First-principles data

Within DFT-PBEsol, HgZn2S3 [P3m1] (under biaxial strain of +0.5% in the (0001) plane) is found to have a hole effective mass m_h* harmonically averaged over directions of 0.298 m₀, an energy difference ΔE with respect to the unstrained lattice of 0.309 meV atom⁻¹ and a direction-averaged in-plane stress σ_ip (positive for tension) of 0.576 GPa.
CdPbSe2 [R-3m] was studied in DFT-PBEsol (remark: doubtful: the gap is so narrow that the bands may be inverted), where its hole effective mass m_h* harmonically averaged over directions equals 0.405 m₀.
ordered Hf0.5Ti0.5O2 [Cm] (+3% biaxial strain in (010), no Poisson relaxation) was studied in DFT (r2SCAN) (remark: doubtful), where its hole effective mass m_h* harmonically averaged over directions equals 4.938 m₀.
Within SCAN, ordered InSe0.5S0.5 [P63mc] is found to have a hole effective mass m_h* harmonically averaged over directions of 0.243 m₀.
Sc2YAlO6 [R3] was studied in DFT-PBEsol (remark: doubtful), where its hole effective mass m_h* harmonically averaged over directions equals 1.843 m₀.
ordered W0.25Mo0.75Se2 [Pmm2] was studied in r2SCAN+rVV10 (remark: doubtful: two programs disagree under rev-vdW-DF2), where its hole effective mass m_h* harmonically averaged over directions equals 0.915 m₀.
In3GaTe2S2 [P3m1] (under biaxial strain of +1.5% in the (0001) plane) was studied in r2SCAN+D3(BJ), where its hole effective mass m_h* harmonically averaged over directions equals 0.295 m₀, its energy difference ΔE with respect to the unstrained lattice equals 3.433 meV atom⁻¹ and its direction-averaged in-plane stress σ_ip (positive for tension) equals 1.235 GPa.
Within optB88-vdW, YScIn2N4 [Pmm2] (uniaxial [100] strain of -0.8%) (remark: doubtful) is found to have a hole effective mass m_h* harmonically averaged over directions of 0.688 m₀.
Within DFT-PBEsol, AgLiBeS2 [I-4m2] is found to have a hole effective mass m_h* harmonically averaged over directions of 0.489 m₀.
Within DFT-PBE, barium aluminum tantalate [P4/mmm] (remark: doubtful) is found to have a hole effective mass m_h* harmonically averaged over directions of 1.341 m₀.
Within AM05+U, CuGaSSe [Cc] (under biaxial strain of +1.2% in the (100) plane) is found to have a hole effective mass m_h* harmonically averaged over directions of 0.312 m₀, an energy difference ΔE with respect to the unstrained lattice of 2.453 meV atom⁻¹ and a direction-averaged in-plane stress σ_ip (positive for tension) of 1.662 GPa.
Within r2SCAN+rVV10, ordered AlAs0.5Sb0.5 [R3m] is found to have a hole effective mass m_h* harmonically averaged over directions of 0.224 m₀.
Within LAK, In2Al3P2As3 [R3m] is found to have a hole effective mass m_h* harmonically averaged over directions of 0.320 m₀.
Within DFT-PBEsol, gallium vanadate [Cmmm] is found to have a hole effective mass m_h* harmonically averaged over directions of 1.785 m₀, a G_Hill of 92.20 GPa and a Young's modulus (Voigt–Reuss–Hill average) of 239.9 GPa.
Li2CdSiSe4 [I-4] (under biaxial strain of +2.4% in the (001) plane) was studied in GLLB-SC, where its hole effective mass m_h* harmonically averaged over directions equals 0.882 m₀.
An isolated sheet of Hf3S4Se2 (both in-plane lattice constants changed by -0.75%) was studied in DFT (r2SCAN), where its hole effective mass m_h* harmonically averaged over directions equals 0.234 m₀, its energy difference ΔE with respect to the unstrained lattice equals 1.580 meV atom⁻¹ and its mean in-plane 2D stress (positive = tensile) equals -0.790 N/m.